DFT (PBEsol) gives a neutral vacancy on the scandium sublattice (V_Sc) (site 2 of 3) in ordered Sc0.5Al0.5N (P2/m, #10) (32-atom host supercell) (remark: doubtful: the moment doesn't fit the electron count, so bands are partly filled on this k-mesh) a net spin magnetization integrated over the cell of 0.598 μ_B and a largest atomic spin magnetic moment of 0.175 μ_B. DFT (r2SCAN) predicts that Mo substituting for Cu in Cu3N (Pm-3m) (1 in 24) (remark: doubtful: the moment doesn't fit the electron count, so bands are partly filled on this k-mesh) has a net spin magnetization integrated over the cell of 1.146 μ_B and a largest atomic spin magnetic moment of 0.569 μ_B. DFT (PBEsol) predicts that fluorine incorporated on the oxygen sublattice (F_O) (site 3 of 3) in Li3ScB2O6 (P2_1/c, #14) (1 of 24 replaced) has a net spin magnetization integrated over the cell of 0.943 μ_B and a largest atomic spin magnetic moment of 0.201 μ_B. r²SCAN+D3(BJ) predicts that a neutral copper-on-carbon antisite defect (Cu_C) (site 1 of 3) in CuN3C3H4Cl (P-1, #2) (24-atom host supercell) has a net spin magnetization integrated over the cell of 1 μ_B and a largest atomic spin magnetic moment of 0.219 μ_B. DFT (r2SCAN) predicts that a neutral vacancy on the chlorine sublattice (V_Cl) (next to 6 Cs) in Cs3MnCl5 (I4/mcm, #140) (36-atom host supercell) has a net spin magnetization integrated over the cell of 19 μ_B and a largest atomic spin magnetic moment of 4.321 μ_B. MS1 predicts that a neutral iridium-on-aluminum antisite defect (Ir_Al) in Ti2Fe2IrRhAl2 (P-4m2, #115) (32-atom host supercell) (remark: doubtful) has a net spin magnetization integrated over the cell of 2 μ_B. mBEEF predicts that a neutral I vacancy (next to 3 Sr) in a sheet of Sr2CaI6 (45-atom cell) has a net spin magnetization integrated over the cell of 1 μ_B and a largest atomic spin magnetic moment of 0.033 μ_B. r²SCAN+rVV10 gives vanadium incorporated on the tin sublattice in HfZr2SnSe8 (P-3m1, #164) (1 of 4 replaced) (remark: doubtful: the moment doesn't fit the electron count, so bands are partly filled on this k-mesh) a net spin magnetization integrated over the cell of 1.222 μ_B and a largest atomic spin magnetic moment of 1.449 μ_B. DFT (r2SCAN) predicts that cadmium incorporated on the thallium sublattice (Cd_Tl) (site 1 of 2) in RbLaTl2I6 (R3, #146) (1 of 6 replaced) has a net spin magnetization integrated over the cell of 1 μ_B and a largest atomic spin magnetic moment of 0.458 μ_B. r²SCAN+D3(BJ)-ATM gives nitrogen incorporated on the oxygen sublattice (N_O) in Ag2AsOF5 (Imm2, #44) (1 of 4 replaced) a net spin magnetization integrated over the cell of 1 μ_B and a largest atomic spin magnetic moment of 0.661 μ_B. DFT (r2SCAN) gives tin incorporated on the tantalum sublattice (Sn_Ta) in M-type yttrium orthotantalate (1 of 4 replaced) a net spin magnetization integrated over the cell of 1 μ_B and a largest atomic spin magnetic moment of 0.273 μ_B. r²SCAN+rVV10 predicts that fluorine incorporated on the oxygen sublattice (F_O) (4-fold site) in Na2SiTeO6 (R3, #146) (1 of 24 replaced) has a net spin magnetization integrated over the cell of 1 μ_B and a largest atomic spin magnetic moment of 0.180 μ_B. DFT (PBEsol) gives a neutral germanium-on-cobalt antisite defect (Ge_Co) in CoNiZnGe (F-43m, #216) (32-atom host supercell) (remark: doubtful) a net spin magnetization integrated over the cell of 0.000 μ_B. SCAN+rVV10 gives phosphorus incorporated on the oxygen sublattice (P_O) (site 1 of 4) in CsB2TaO6 (Pmn2_1, #31) (1 of 24 replaced) a net spin magnetization integrated over the cell of 1 μ_B and a largest atomic spin magnetic moment of 0.357 μ_B. r²SCAN+D4 predicts that a neutral vacancy on the indium sublattice (V_In) (site 1 of 6) in In6NPAs4 (Pm, #6) (24-atom host supercell) (remark: doubtful: the moment doesn't fit the electron count, so bands are partly filled on this k-mesh) has a net spin magnetization integrated over the cell of 0.779 μ_B and a largest atomic spin magnetic moment of 0.259 μ_B. r²SCAN+rVV10 predicts that chlorine incorporated on the oxygen sublattice (Cl_O) (next to 1 Ge) in CaTiGeO5 (C2/c, #15) (1 of 20 replaced) has a net spin magnetization integrated over the cell of 1 μ_B and a largest atomic spin magnetic moment of 0.411 μ_B. DFT (PBEsol) gives indium incorporated on the titanium sublattice (In_Ti) in BaAg2TiF8 (P2/m, #10) (1 of 4 replaced) a net spin magnetization integrated over the cell of 1 μ_B and a largest atomic spin magnetic moment of 0.122 μ_B. AM05 gives a neutral As vacancy in KCaAs (P4/nmm) (24-atom cell) a net spin magnetization integrated over the cell of 1 μ_B and a largest atomic spin magnetic moment of 0.133 μ_B. mBEEF predicts that a neutral manganese-on-lithium antisite defect (Mn_Li) in LiMnPO5 (P-1, #2) (32-atom host supercell) has a net spin magnetization integrated over the cell of 4 μ_B and a largest atomic spin magnetic moment of 4.519 μ_B. r²SCAN-L gives zinc incorporated on the bismuth sublattice (Zn_Bi) in trirutile MgBi2O6 (1 of 8 replaced) a net spin magnetization integrated over the cell of 2.926 μ_B and a largest atomic spin magnetic moment of 0.354 μ_B. DFT (LDA) predicts that a neutral vacancy on the fluorine sublattice (V_F) (4-fold site) in CsLaPbF6 (P3, #143) (27-atom host supercell) has a net spin magnetization integrated over the cell of 1 μ_B and a largest atomic spin magnetic moment of 0.550 μ_B. DFT (LDA) predicts that a neutral Sb vacancy in K4Ag2SbBi (Amm2) (32-atom cell) (remark: doubtful) has a net spin magnetization integrated over the cell of 0.322 μ_B and a largest atomic spin magnetic moment of 0.028 μ_B. r²SCAN+D3(BJ) gives hafnium incorporated on the gallium sublattice (Hf_Ga) (site 1 of 2) in gallium monoselenide (P-6m2, #187) (1 of 16 replaced) a net spin magnetization integrated over the cell of 1 μ_B and a largest atomic spin magnetic moment of 0.333 μ_B. DFT (r2SCAN) gives gold incorporated on the manganese sublattice (Au_Mn) in KMnCO3F (P-6c2, #188) (1 of 6 replaced) (remark: not the ground state) a net spin magnetization integrated over the cell of 24 μ_B and a largest atomic spin magnetic moment of 4.384 μ_B. HSE03 predicts that aluminum incorporated on the indium sublattice (Al_In) in hexagonal Ni3In (1 of 6 replaced) (remark: doubtful) has a net spin magnetization integrated over the cell of 10.39 μ_B. AM05 predicts that Bi substituting for S (site 1 of 4) in RbSbS2 (P-1) (1 in 16) has a net spin magnetization integrated over the cell of 1.001 μ_B and a largest atomic spin magnetic moment of 0.362 μ_B. vdW-DF-C09 gives Sb substituting for S (2-fold site) in NaBS2 (R-3c) (1 in 24) a net spin magnetization integrated over the cell of 1 μ_B and a largest atomic spin magnetic moment of 0.581 μ_B. DFT (r2SCAN) gives Ti substituting for Ta in KNaTa2O6 (Amm2) (1 in 6) a net spin magnetization integrated over the cell of 0.990 μ_B and a largest atomic spin magnetic moment of 0.114 μ_B. r²SCAN+rVV10 predicts that a neutral Mo vacancy (site 1 of 2) in Mo3VTe8 (P-6m2) (36-atom cell) (remark: doubtful: the moment doesn't fit the electron count, so bands are partly filled on this k-mesh) has a net spin magnetization integrated over the cell of 4 μ_B and a largest atomic spin magnetic moment of 1.240 μ_B. HISS gives cadmium incorporated on the zinc sublattice (Cd_Zn) in ZnMn2Te4 (I4_1/amd, #141) (1 of 4 replaced) a net spin magnetization integrated over the cell of 32 μ_B and a largest atomic spin magnetic moment of 4.504 μ_B. rVV10 predicts that a neutral H vacancy in BaP2O4H4 (Ccce) (44-atom cell) has a net spin magnetization integrated over the cell of 1 μ_B and a largest atomic spin magnetic moment of 0.113 μ_B. DFT (r2SCAN) predicts that rhenium incorporated on the zinc sublattice (Re_Zn) in zinc-blende ZnS (F-43m, #216) (12.5% Re doping) has a net spin magnetization integrated over the cell of 1 μ_B and a largest atomic spin magnetic moment of 0.626 μ_B.